Simulation summary

We ran r2SCAN on interstitially incorporated Ir in amorphous TiSi₂O₆ (charge state +1, averaged over the lowest-energy site in each cell) (remark: this method missed its lab check; a learned potential made the glass) and found that its distance between Ir and the closest atom is 1.99 Å.